Simulation summary

monoclinic GaCo2Pr [P2/m]; r2SCAN meta-GGA; density ρ 7.67 g/cm3
tetragonal Ag4Mg5Sc [P4/mmm]; r2SCAN meta-GGA; Sc magnetic moment 0.35 Bohr magnetons